DFT results

With optB88-vdW, we obtain for NiPbH6 (R-3m) a bulk modulus of 46 GPa.
Calculations on SrCu₄Sn (F4̄3m, No. 216) with PET-OMAD-S (machine-learned potential) yield a formation energy of -0.13 eV/atom.
Measurements on S (orthorhombic, Fddd) find a band gap of 2.6 eV. Calculations on S (C222₁, No. 20) with HSEsol yield a theoretical band gap of 2.60 eV.
Calculations on Pd4Ag (R-3m) with vdW-DF3-opt1 yield a density of states within about 0.2 eV of the Fermi level of 1.673 states/eV per atom.